First-principles data

NiAl (nickel monoaluminide) (Pm3̄m), freestanding (111) thin film (t = 1.07 nm), thickness 13 atomic layers, two Al-terminated surfaces, plus an ordered top-side Cl adlayer, areal density 7.1 at./nm² by PBEsol on rescaled r²SCAN geometries (remark: not checked against measurements) -> energy of adsorption per chlorine atom from 1/2 Cl₂, negative when bound, neglecting zero-point vibrations -2.24 eV
Mo (molybdenum) (Im3̄m), freestanding (111) thin film (t = 0.73 nm), 8 atomic planes, ordered array of 5.8 Cl adatoms per nm² on the upper surface by r²SCAN (remark: not checked against measurements) -> energy of adsorption per chlorine atom from 1/2 Cl₂, negative when bound, neglecting zero-point vibrations -3.34 eV
RuAl (ruthenium aluminide) (Pm3̄m), freestanding (111) thin film (t = 0.78 nm), thickness 9 atomic layers, two Al-terminated surfaces, plus an ordered top-side Cl adlayer, areal density 6.5 at./nm² by PBEsol on rescaled r²SCAN geometries (remark: not checked against measurements) -> energy of adsorption per chlorine atom from 1/2 Cl₂, negative when bound, neglecting zero-point vibrations -2.52 eV
Al3Sc (Pm-3m), free-standing 0.61 nm thick (100) film, 3 atomic layers, both faces Al-terminated, with 6 Cl atoms/nm² adsorbed in an ordered layer on the top face by r²SCAN (remark: not checked against measurements) -> energy of adsorption per chlorine atom from 1/2 Cl₂, negative when bound, neglecting zero-point vibrations -2.55 eV